DFT results

[r²SCAN ΔSCF on r²SCAN+rVV10 geometries] (110) surface of molybdenum with a 2×1 superstructure of oxygen in threefold hollows at half-monolayer coverage, surface Mo atom (bonded to O and 10 Mo, and to F of the adsorbate; 1.1 Å below the adsorbate-free surface's top heavy atom; one of 4 alike) beside reacted F2 (split into 2 × F (on Mo)), coverage 0.89 per nm² (remark: its lab check passed, but had no case like this; other products may be lower): core-level Mo 3d5/2 binding energy (from the Fermi level, calibrated to one measured line) = 228.13 eV, core-level Mo 3d5/2 binding-energy shift (relative to the substrate's own line) = 0.23 eV, initial-state part of the Mo 3d5/2 shift (relative to the substrate's own line) = 0.36 eV, final-state (screening) part of the Mo 3d5/2 shift (relative to the substrate's own line) = -0.13 eV